* intermetallic CaY2Pt3 (P4/mmm): r²SCAN imaginary part of the interband dielectric function at 3 eV 5.9, imaginary part of the interband dielectric function at 5 eV 8.9
* calcium lanthanum indium nitride Ca2LaInN (P4/mmm): r2SCAN+rVV10 imaginary part of the interband dielectric function at 0.5 eV 19, imaginary part of the interband dielectric function at 0.75 eV 11, imaginary part of the interband dielectric function at 1 eV 5.0, imaginary part of the interband dielectric function at 1.25 eV 4.3, imaginary part of the interband dielectric function at 1.5 eV 5.5, imaginary part of the interband dielectric function at 2 eV 8.7